PET-OMat-S+D3(BJ) (machine-learned potential) predicts that a sheet of Bi4Se5Te (C2/m) (2 layers) has an energy of cleavage of 0.35 J m-2. rev-vdW-DF2 predicts that a 2D sheet of rhombohedral graphite (C) (5-layer-thick film) has an energy of cleavage of 0.37 J m-2.